HSE06+BSE predicts that Cs₂HfF₄Br₂ in #12 (+2% (001) biaxial strain) has a binding energy of the first direct exciton of 1.983 eV, a lowest bright exciton energy of 4.632 eV and a refractive index n at 589 nm with electron-hole interaction of 1.710.

HSE06+BSE predicts that CdPb₂O₂Cl₂ in #12 has a binding energy of the first direct exciton of 0.399 eV, a lowest bright exciton energy of 3.124 eV and a refractive index n at 589 nm with electron-hole interaction of 2.364.